Computed values

According to r2SCAN with HSE06 band edges, a substitutional Na impurity at the Ca site (Na$_{Ca}$) in Ca2 Li4 Mg1 N6 Si2 [C2/m] (remark: further charges may be stable) has an unpaired-electron count n$_{unp}$ at a net charge of 0 of 1 and an unpaired-electron count n$_{unp}$ at a net charge of -1 of 0.00. According to r2SCAN+rVV10 with HSE06 band edges, a substitutional In impurity at the Cd site (In$_{Cd}$) in ordered Mg$_{0.5}$Cd$_{0.5}$Se [P-4m2] (remark: further charges may be stable) has an unpaired-electron count n$_{unp}$ at a net charge of +1 of 0.00 and an unpaired-electron count n$_{unp}$ at a net charge of 0 of 1. According to r2SCAN with HSE06 band edges, Ni on Te's site in TeO3 [R-3c] has an unpaired-electron count n$_{unp}$ at a net charge of +3 of 3, an unpaired-electron count n$_{unp}$ at a net charge of +1 of 3, an unpaired-electron count n$_{unp}$ at a net charge of 0 of 2, an unpaired-electron count n$_{unp}$ at a net charge of -1 of 1 and an unpaired-electron count n$_{unp}$ at a net charge of -2 of 0.00. At the r2SCAN with HSE06 band edges level, a Sb-on-Cs antisite defect (Sb$_{Cs}$) in cesium tetrafluoroantimonate(III) [Pbam] (site 4g at 0.09 0.12 0) (remark: From another starting structure this defect rearranged the whole cell, so a lower form exists, its energies are upper limits, and its levels may be wrong) shows an unpaired-electron count n$_{unp}$ at a net charge of +3 of 1, an unpaired-electron count n$_{unp}$ at a net charge of +2 of 0.00, an unpaired-electron count n$_{unp}$ at a net charge of 0 of 0.00, an unpaired-electron count n$_{unp}$ at a net charge of -1 of 1 and an unpaired-electron count n$_{unp}$ at a net charge of -4 of 0.00. At the r2SCAN with HSE06 band edges level, Mn on Be's site in Be2PN3 [Cmc21] shows an unpaired-electron count n$_{unp}$ at a net charge of -3 of 2. At the r2SCAN with HSE06 band edges level, a Hf vacancy (V$_{Hf}$) in half-Heusler hafnium nickel tin (remark: further charges may be stable) shows an unpaired-electron count n$_{unp}$ at a net charge of 0 of 2, an unpaired-electron count n$_{unp}$ at a net charge of -1 of 3 and an unpaired-electron count n$_{unp}$ at a net charge of -2 of 2. At the r2SCAN with HSE06 band edges level, interstitial Sr in SrGa2O4 [P21/c] (remark: further charges may be stable) shows an unpaired-electron count n$_{unp}$ at a net charge of +2 of 0.00 and an unpaired-electron count n$_{unp}$ at a net charge of +1 of 1. At the r2SCAN with HSE06 band edges level, a B vacancy (V$_{B}$) in dolomite-type barium titanium borate (remark: The perfect crystal gains by a distortion that a defect or a carrier set off in another calculation, so it is probably unstable at 0 K, and these numbers are for the undistorted form) shows an unpaired-electron count n$_{unp}$ at a net charge of +2 of 1, an unpaired-electron count n$_{unp}$ at a net charge of +1 of 0.00, an unpaired-electron count n$_{unp}$ at a net charge of 0 of 1, an unpaired-electron count n$_{unp}$ at a net charge of -1 of 0.00 and an unpaired-electron count n$_{unp}$ at a net charge of -3 of 0.00.